BaCu4P2 (space group R-3m) was studied in TM, where its computed band gap Eg equals 0.00 eV.